Calculated properties

rev-vdW-DF2 run on CH2 adsorbed on Si-terminated MnP-type RhSi(011) (axes b < a < c) precovered with 8.8 CH3 per nm², 1.58 nm² cell (remark: the layer has a lower arrangement that the search missed; the search may have missed a lower arrangement of the layer) finished: q_ads (Bader) = -0.26 e, adsorbate-induced work function change = -0.06 eV, wavenumber of the stiffest harmonic adsorbate mode = 3082 cm-1
RPBE//r²SCAN+rVV10 run on NH₂/OH/NH-terminated a-Si₂N₂O (1.7, 3.4 and 3.4 groups/nm², respectively), etch step (*N)(*O)2SiF + HF(g) + NH3(g) → (*N)(*O)SiF2 + *OH + NH3(g) (HF breaking the Si-O back bond, with NH3 as the proton's relay), reacting Si (pre-reaction bonds Si–F 1.59, Si–O 1.62/1.62, Si–N 1.70 Å), 1.62 Å bond broken, 1.18 nm² slab cell (remark: not checked against measurements; a proton is already shared or passed in the adsorbed state; one patch of a glass that a learned potential made; one site of one small amorphous model; the surface is metastable, as it has a lower form) finished: energy of co-adsorption of both molecules prior to reaction (exothermic negative) = -0.89 eV
r²SCAN+rVV10 run on clean NiSi(010) surface (indexed in Pnma with b as the shortest axis), surface Ni atom (bonded to 4 Si, and to Br and Ti of the adsorbate; 0.3 Å above the adsorbate-free surface's top heavy atom; one of 2 alike) beside reacted TiBr4 (split into Br3Ti (on Ni and Si) and Br (on Si)), surface coverage 0.89 nm⁻² (remark: the thin slab distorts; the surface is metastable, as it has a lower form; other products may be lower) finished: shortest Ni–Si bond = 2.24 Å, largest bond length d(Ni–Si) = 2.37 Å, Ni(surface)-Br(adsorbate) bond distance = 2.60 Å, Ni(surface)-Ti(adsorbate) bond distance = 3.12 Å
r²SCAN on HSE06 geometries run on h-BN (space group P63/mmc), B on N's site next to interstitial H, at the measured lattice, charge 0, spin 1/2, about Cs symmetry, nucleus: B with 1 H at 1.38 Å, 2 N at 1.43 Å and 1 B at 1.69 Å, 1.69 Å from the atom with the most spin (remark: in a test radical the isotropic part was over 25% off the all-electron value) finished: isotropic component of the boron-11 hyperfine interaction = 130 MHz, ¹¹B anisotropic hyperfine constant b (A∥ = a + 2b) = 20.9 MHz